W3MoSe3Te5 (P3m1), Bi substituting for W (next to 6 Se), 1 in 9 / rVV10 / substitutional energy: 2.29 eV
KCu4S3 (P4/mmm), neutral Cu vacancy, 32-atom cell, from the pure elements / HSE06 (remark: doubtful: it includes the strain energy of another functional's geometry) / energy of formation: 0.98 eV